Compound & Space group & System & Theory & Result \\
\hline
BiInPt$_2$Ti$_2$ & #122 & - & r2SCAN meta-GGA & calculated E$_g$^dir 0.869 eV \\
PdBaAs & - & (11-20) thin film, with a thickness of about 9 Å & DFT (PBEsol) & unit cell dimension a 4.713 Å; b 7.468 Å; mean nearest-neighbour distance 2.711 Å; height difference Δz between the highest and lowest atoms 6.528 Å \\
AcOBr & #129 & (100) face, t$_{film}$ = 6.4 Å & r2SCAN+D3(BJ)-ATM & ionization energy 5.3 eV \\
Cu$_4$Pt$_3$ & #139 & (100) face, t$_{film}$ = 4.1 Å & BEEF-vdW & average DOS within approximately ±0.2 eV of the Fermi level 0.828 states/eV per atom \\